DFT results

H⁻ + SiH(SH)⁺ ion-pair channel of gas-phase SiH2(SH) under electron impact by PBE0-D3(BJ)//ωB97X-D3(BJ) (remark: not checked against measurements) => thermochemical threshold energy at 0 K 10.45 eV